Simulation summary

With r²SCAN+rVV10, we obtain for the etch step *HfCl + HCl(g) → *HfCl-Cl + H (on 1 O) (HCl splitting its H-Cl bond; once the site has reacted with 1 HCl) on clean (1̄11)-oriented slab of monoclinic HfO₂ (in-plane supercell area: 1.31 nm2) (remark: not checked against measurements) a reactant adsorption energy before reaction (negative means binding) of -0.80 eV. With r²SCAN ΔSCF on r²SCAN+rVV10 geometries, we obtain for a C atom (bonded to 3 H and N; one of 6 alike) of gaseous (cyclopentadienyl)tris(dimethylamido)titanium (TiCp(NMe2)3) (isolated gas-phase molecule) a C 1s binding energy (referenced to the vacuum level, calibrated to one measured line) of 290.66 eV, a shift in C 1s core ionisation energy relative to carbon attached to 4 H in CH₄ gas of -0.18 eV, an initial-state contribution to the C 1s core-level shift relative to C bonded to 4 H in gas-phase CH₄ of 0.85 eV and a screening term in ΔEB(C 1s) relative to C bound to 4 H in CH₄(g) of -1.03 eV.